Computed values

[rev-vdW-DF2] saddle point for O diffusing into stepped Rh(211), most weakly bound O adatom at a coverage of 5.6 atoms/nm² (4 per cell), the rest remaining adsorbed, between its most stable surface site and its most stable subsurface site within 2.15 Å of the surface: wavenumber ν̃ of the lower of two localised O modes across the path in a static lattice = 438 1/cm, vibrational wavenumber of O in the frozen host (upper of two modes normal to the path) = 597 1/cm